DFT results

Formula	Case	Functional	Bader atomic charge of the reacting iodine atom in the transition-state structure [e]
W(110) with a terrace I coverage of 3.5 nm⁻²	etch step *WI + *I → WI2(g) (the W is an adatom, and takes I from the terrace), 1.13 nm² surface cell	r2SCAN+rVV10	-0.45